{"formula": "Zr(BO3)F", "sg": "P2_1/m", "xc": "HSE06", "net magnetic moment μ [Bohr magnetons per atom]": 0.00}
{"formula": "Lu4RuOs", "sg": "P4/mmm", "xc": "r2SCAN", "net magnetic moment μ [Bohr magnetons per atom]": 0.00}
{"formula": "RbBiNb2O7", "sg": "Pmc21", "xc": "HSE06", "net magnetic moment μ [Bohr magnetons per atom]": 0.00}
{"formula": "LaMgCu", "sg": "P-62m", "xc": "r2SCAN", "net magnetic moment μ [Bohr magnetons per atom]": 0.00}
{"formula": "half-Heusler ZrRuTe", "xc": "r2SCAN", "net magnetic moment μ [Bohr magnetons per atom]": 0.00}
{"formula": "NaI2O4F3", "sg": "C2/m", "xc": "r2SCAN", "net magnetic moment μ [Bohr magnetons per atom]": 0.00}
{"formula": "KCaP", "sg": "P4/nmm", "xc": "r2SCAN", "net magnetic moment μ [Bohr magnetons per atom]": 0.00}
{"formula": "NaHgBi", "sg": "P63mc", "xc": "r2SCAN", "net magnetic moment μ [Bohr magnetons per atom]": 0.00}
{"formula": "Hf3Co2Ru", "sg": "P-3m1", "xc": "r2SCAN", "net magnetic moment μ [Bohr magnetons per atom]": 0.34}
{"formula": "NaZrHO2", "sg": "P4mm", "xc": "r²SCAN+rVV10", "net magnetic moment μ [Bohr magnetons per atom]": 0.00}
{"formula": "HfBe12", "sg": "I4/mmm", "xc": "r2SCAN", "net magnetic moment μ [Bohr magnetons per atom]": 0.00}
{"formula": "Ti2TaGe2", "sg": "Pmc21", "xc": "r2SCAN", "net magnetic moment μ [Bohr magnetons per atom]": 0.00}
{"formula": "RbBi", "sg": "Pmma", "xc": "vdW-DF-cx", "net magnetic moment μ [Bohr magnetons per atom]": 0.00}
{"formula": "IrCuBe2", "sg": "P4/mmm", "xc": "r2SCAN", "net magnetic moment μ [Bohr magnetons per atom]": 0.00}
{"formula": "KBa2WO5(OH)", "sg": "P1", "xc": "r2SCAN", "net magnetic moment μ [Bohr magnetons per atom]": 0.00}
{"formula": "monoclinic NaSbS2", "xc": "r²SCAN+rVV10", "net magnetic moment μ [Bohr magnetons per atom]": 0.00}
{"formula": "HgCdSbBr", "sg": "Pmma", "xc": "r²SCAN+D4", "net magnetic moment μ [Bohr magnetons per atom]": 0.00}
{"formula": "TiSnO3", "sg": "R3m", "xc": "r²SCAN+rVV10", "net magnetic moment μ [Bohr magnetons per atom]": 0.00}
{"formula": "Li2CaRh", "sg": "Fm-3m", "xc": "r2SCAN", "net magnetic moment μ [Bohr magnetons per atom]": 0.00}
{"formula": "HfCrB2", "sg": "Amm2", "xc": "r2SCAN", "net magnetic moment μ [Bohr magnetons per atom]": 0.00}
{"formula": "GaBrCl2", "sg": "C2/m", "xc": "rev-vdW-DF2", "net magnetic moment μ [Bohr magnetons per atom]": 0.00}
{"formula": "WS2", "sg": "P31m", "xc": "r²SCAN+rVV10", "net magnetic moment μ [Bohr magnetons per atom]": 0.00}
{"formula": "K5ThP3", "sg": "C2/m", "xc": "r²SCAN+rVV10", "net magnetic moment μ [Bohr magnetons per atom]": 0.00}
{"formula": "BaLaGaO4", "sg": "I4mm", "xc": "r2SCAN", "net magnetic moment μ [Bohr magnetons per atom]": 0.00}